DFT results

We ran DFT-HSE06 on Mg2LaZnP3 in #194 (remark: without LO-TO splitting) and found that its top optical phonon is 424 cm⁻¹.
We ran DFT-PBEsol on B2NP in #122 (uniaxially strained by +2% along [100]) (remark: without LO-TO splitting) and found that its top optical phonon is 915 cm⁻¹.
When PdAlTe4 in #12 (biaxial ε_∥ = -2.4%, (001) plane) is calculated with DFT-PBEsol (remark: without LO-TO splitting), the top optical phonon is 295 cm⁻¹.
When LaSn2 in #164 is calculated with PET-MAD-S 1.6 (machine-learned potential) (remark: doubtful: it relaxed to a cell whose proportions differ from the given one's by over 8%; without LO-TO splitting), the top optical phonon is 138 cm⁻¹.
When TiMo2TaSi4 in #25 is calculated with DFT-HSE06 (remark: without LO-TO splitting), the top optical phonon is 426 cm⁻¹.
We ran DFT-PBEsol on K2NaAsBr2Cl4 in #139 (remark: without LO-TO splitting) and found that its top optical phonon is 276 cm⁻¹.
We ran PET-MAD-S 1.6 (machine-learned potential) on CrB-type YSi in #63 (remark: without LO-TO splitting) and found that its top optical phonon is 335 cm⁻¹.
When Zr2Al in #140 (uniaxially strained by +1.5% along [100]) is calculated with DFT-PBEsol (remark: without LO-TO splitting), the top optical phonon is 391 cm⁻¹.
When MgLu2IrO6 in #148 is calculated with SevenNet-l3i5 (machine-learned potential) (remark: without LO-TO splitting), the top optical phonon is 663 cm⁻¹.
We ran DFT-PBEsol on LiZrPdIn in #216 (remark: without LO-TO splitting) and found that its top optical phonon is 380 cm⁻¹.
We ran DFT-r2SCAN on In3Ga2Al2As7 in R3m (remark: without LO-TO splitting) and found that its top optical phonon is 376 cm⁻¹.
We ran N12 on PbSe2 in #140 (remark: without LO-TO splitting) and found that its top optical phonon is 270 cm⁻¹.
We ran DFT-PBEsol on La8AgAuAl2 in #139 ([100]–[001] shear strain: +3%) (remark: without LO-TO splitting) and found that its top optical phonon is 226 cm⁻¹.
When naumannite (Ag2Se) is calculated with DFT-r2SCAN (remark: without LO-TO splitting), the top optical phonon is 175 cm⁻¹.
We ran DFT-PBEsol on ordered In0.5Al0.5P in #115 (biaxial ε_∥ = -3%, (100) plane) (remark: without LO-TO splitting) and found that its top optical phonon is 445 cm⁻¹.
We ran MACE-MPA-0 (machine-learned potential) on Ba2Au4ZnGaIn2 in #21 (under biaxial strain of +2% in the (001) plane, other dimensions fixed) (remark: without LO-TO splitting) and found that its top optical phonon is 125 cm⁻¹.